{"compound": "Pt4Mg3In5", "space_group": "P-43m", "method": "HSE06", "remark": "without LO-TO splitting", "highest phonon wavenumber at q = 0 (without LO–TO splitting) [cm^-1]": 237}
{"compound": "TiV2", "space_group": "I4/mmm", "method": "PBEsol", "Θ_D (elastic) [K]": 358.4}
{"compound": "CrCo8", "space_group": "I4/mmm", "method": "optB88-vdW", "remark": "doubtful", "DOS within ~0.2 eV of E_F [states/eV per atom]": 1.316, "spin polarization near E_F [%]": -50.55, "maximum atom-resolved spin moment [μ_B]": 1.684}
{"compound": "Cd₃HgSb₄As₄", "space_group": "R3m, rhombohedral", "method": "HISS", "DOS within ~0.4 eV of E_F [states/eV per atom]": 0.327}